DFT results

With r²SCAN, we obtain for Y₆C₃OS₂ (C2/m, monoclinic) a Bader partial charge averaged over Y sites of 1.88 e, a Bader partial charge averaged over C sites of -2.27 e, a Bader partial charge averaged over O sites of -1.53 e and a Bader partial charge averaged over S sites of -1.48 e.